r²SCAN gives La₄NiSb₄ (Immm) a computed band gap of 0.00 eV.

HSE gives Na2S (P4/nmm) a computed direct band gap of 3.17 eV.